We ran LDA on a neutral Li-on-Sb antisite in LiPd2Sb (Fm-3m) (32-atom cell) and found that its density of states within about 0.4 eV of the Fermi energy is 0.415 states/eV per atom.